Simulation summary

## orthorhombic MnNi$_{4}$ [Cmmm]
DFT (r2SCAN) results
volume per atom: 11.1 Å³/atom